First-principles data

| Formula | Symmetry | Case | Method | ⟨vF⟩ [×10⁵ m/s] |
|---|---|---|---|---|
| NiScSn | P-62m | r2SCAN structure | DFT-r2SCAN | 5.03 |
| Ni3Ti-type Pt3Ti | - | r2SCAN structure | DFT-HSE06 | 4.89 |